Computed values

At the r²SCAN+rVV10 level, Ca₂BN in C2/m shows an average atomic basin volume of calcium from Bader analysis of 17.7 Å3, an average atomic basin volume of boron from Bader analysis of 17.9 Å3 and an average atomic basin volume of nitrogen from Bader analysis of 18.4 Å3.

According to r²SCAN+rVV10, C₂₀H₁₄F₂O₃ in P1̄ has an average atomic basin volume of carbon from Bader analysis of 10.1 Å3, an average atomic basin volume of hydrogen from Bader analysis of 6.3 Å3, an average atomic basin volume of oxygen from Bader analysis of 14.5 Å3 and an average atomic basin volume of fluorine from Bader analysis of 16.6 Å3.

At the r²SCAN+rVV10 level, AuSeO₃ in P1̄ shows an average atomic basin volume of gold from Bader analysis of 20.8 Å3, an average atomic basin volume of selenium from Bader analysis of 15.8 Å3 and an average atomic basin volume of oxygen from Bader analysis of 14.7 Å3.

According to r2SCAN meta-GGA, ZnNiMn in Imm2 has an average atomic basin volume of manganese from Bader analysis of 11.6 Å3, an average atomic basin volume of nickel from Bader analysis of 13.4 Å3 and an average atomic basin volume of zinc from Bader analysis of 12.9 Å3.

At the r²SCAN+U level, MnNa₃F₇ in Cm shows an average atomic basin volume of sodium from Bader analysis of 8.7 Å3, an average atomic basin volume of manganese from Bader analysis of 6.2 Å3 and an average atomic basin volume of fluorine from Bader analysis of 15.6 Å3.

At the r²SCAN+rVV10 level, SnCa₂S in R3̄m shows an average atomic basin volume of calcium from Bader analysis of 14.3 Å3, an average atomic basin volume of tin from Bader analysis of 46.3 Å3 and an average atomic basin volume of sulfur from Bader analysis of 32.1 Å3.

According to r2SCAN meta-GGA, SnPtS in P2₁3 has an average atomic basin volume of platinum from Bader analysis of 20.9 Å3, an average atomic basin volume of tin from Bader analysis of 18.1 Å3 and an average atomic basin volume of sulfur from Bader analysis of 19.5 Å3.

At the r²SCAN+rVV10 level, Al₂MgH₈ in P3̄m1 shows an average atomic basin volume of magnesium from Bader analysis of 5.9 Å3, an average atomic basin volume of aluminum from Bader analysis of 5.9 Å3 and an average atomic basin volume of hydrogen from Bader analysis of 14.4 Å3.

According to r2SCAN meta-GGA, ZnCo₂Sc₆ in Immm has an average atomic basin volume of scandium from Bader analysis of 14.7 Å3, an average atomic basin volume of cobalt from Bader analysis of 26.4 Å3 and an average atomic basin volume of zinc from Bader analysis of 33.0 Å3.

According to r2SCAN meta-GGA, Sn₄Pd₆Ba in P6̄m2 has an average atomic basin volume of barium from Bader analysis of 24.8 Å3, an average atomic basin volume of palladium from Bader analysis of 19.8 Å3 and an average atomic basin volume of tin from Bader analysis of 19.5 Å3.

At the r2SCAN meta-GGA level, Al₈Fe₃ in C2/c shows an average atomic basin volume of iron from Bader analysis of 26.4 Å3 and an average atomic basin volume of aluminum from Bader analysis of 8.7 Å3.

According to r²SCAN+rVV10, VAg₃KSe₄ in P4̄3m has an average atomic basin volume of potassium from Bader analysis of 23.8 Å3, an average atomic basin volume of silver from Bader analysis of 25.2 Å3, an average atomic basin volume of vanadium from Bader analysis of 11.1 Å3 and an average atomic basin volume of selenium from Bader analysis of 35.5 Å3.

According to r²SCAN+rVV10, C₄H₇N₂O₃PZn in P2₁2₁2₁ has an average atomic basin volume of zinc from Bader analysis of 11.0 Å3, an average atomic basin volume of carbon from Bader analysis of 9.6 Å3, an average atomic basin volume of phosphorus from Bader analysis of 3.7 Å3, an average atomic basin volume of oxygen from Bader analysis of 17.6 Å3, an average atomic basin volume of nitrogen from Bader analysis of 12.2 Å3 and an average atomic basin volume of hydrogen from Bader analysis of 6.5 Å3.

At the r²SCAN+rVV10 level, W₃P₈O₂₉ in P3̄c1 shows an average atomic basin volume of tungsten from Bader analysis of 8.6 Å3, an average atomic basin volume of phosphorus from Bader analysis of 3.1 Å3 and an average atomic basin volume of oxygen from Bader analysis of 16.2 Å3.

According to r²SCAN+U+rVV10, LiTl2VBr6 in P-1 has an average atomic basin volume of lithium from Bader analysis of 3.6 Å3, an average atomic basin volume of thallium from Bader analysis of 32.0 Å3, an average atomic basin volume of vanadium from Bader analysis of 10.1 Å3 and an average atomic basin volume of bromine from Bader analysis of 34.1 Å3.

According to r2SCAN meta-GGA, NpY₃Na₄S₈ in R3̄m has an average atomic basin volume of sodium from Bader analysis of 9.4 Å3, an average atomic basin volume of yttrium from Bader analysis of 14.5 Å3, an average atomic basin volume of neptunium from Bader analysis of 20.6 Å3 and an average atomic basin volume of sulfur from Bader analysis of 33.3 Å3.

At the r²SCAN+rVV10 level, Fr₆Cl₅ in C2/m shows an average atomic basin volume of francium from Bader analysis of 50.8 Å3 and an average atomic basin volume of chlorine from Bader analysis of 40.3 Å3.

At the r²SCAN+rVV10 level, C₂H₃BF₄LiN in P2₁/c shows an average atomic basin volume of lithium from Bader analysis of 3.1 Å3, an average atomic basin volume of boron from Bader analysis of 1.0 Å3, an average atomic basin volume of carbon from Bader analysis of 9.5 Å3, an average atomic basin volume of nitrogen from Bader analysis of 22.9 Å3, an average atomic basin volume of hydrogen from Bader analysis of 6.0 Å3 and an average atomic basin volume of fluorine from Bader analysis of 15.9 Å3.

According to r²SCAN+rVV10, C₁₀H₁₀N₄S in P1̄ has an average atomic basin volume of carbon from Bader analysis of 9.8 Å3, an average atomic basin volume of hydrogen from Bader analysis of 6.0 Å3, an average atomic basin volume of nitrogen from Bader analysis of 13.1 Å3 and an average atomic basin volume of sulfur from Bader analysis of 30.7 Å3.

At the r²SCAN+rVV10 level, C₁₂H₁₅O₂S₄Sb in P1̄ shows an average atomic basin volume of antimony from Bader analysis of 26.4 Å3, an average atomic basin volume of hydrogen from Bader analysis of 6.8 Å3, an average atomic basin volume of carbon from Bader analysis of 10.4 Å3, an average atomic basin volume of oxygen from Bader analysis of 13.5 Å3 and an average atomic basin volume of sulfur from Bader analysis of 28.0 Å3.

According to r2SCAN meta-GGA, Sr3RhAu2 in Pnma has an average atomic basin volume of strontium from Bader analysis of 21.5 Å3, an average atomic basin volume of rhodium from Bader analysis of 28.5 Å3 and an average atomic basin volume of gold from Bader analysis of 39.8 Å3.

According to r²SCAN+U+rVV10, Co₂BaCsBr₈ in P1̄ has an average atomic basin volume of cesium from Bader analysis of 39.6 Å3, an average atomic basin volume of barium from Bader analysis of 28.9 Å3, an average atomic basin volume of cobalt from Bader analysis of 13.8 Å3 and an average atomic basin volume of bromine from Bader analysis of 40.6 Å3.

According to r2SCAN meta-GGA, CaCu5-type Pt₅Sr has an average atomic basin volume of strontium from Bader analysis of 16.9 Å3 and an average atomic basin volume of platinum from Bader analysis of 19.0 Å3.

At the r²SCAN+rVV10 level, ordered Hg₀.₂Cd₀.₈Se in R3m shows an average atomic basin volume of mercury from Bader analysis of 27.1 Å3, an average atomic basin volume of cadmium from Bader analysis of 22.2 Å3 and an average atomic basin volume of selenium from Bader analysis of 33.8 Å3.